Computed values

Q: What does RPBE//rev-vdW-DF2 give for the reaction MoO(PhEt)* → Mo(PhEt)* + O* on Mo(111) (PhEt: ethylbenzene) (remark: this method puts whole depositions too far uphill)?
A: The reaction energy with each species adsorbed separately is -0.28 eV.

Q: What does r2SCAN+rVV10//rev-vdW-DF2 give for breakdown of CH2C(C)CH already adsorbed on ruthenium (0001) into CH2CC* and CH* (remark: not checked against measurements)?
A: The reaction energy with each species adsorbed separately is -0.60 eV.